DFT results

## RuAl in Pm-3m, step along [011] on the Al-ended (100) surface, unreconstructed, one layer high, from the vicinal (5 -1 1) surface with terraces 10.5 Å wide, lowest-energy edge termination in PBEsol at midway chemical potentials, whose least coordinated atom is Al with 6 neighbours, stoichiometric
RPBE on rescaled PBEsol geometries results
remark: such dipoles came out smaller than the few measured ones
step dipole moment per repeat unit (positive when it reduces the work function): -0.735 D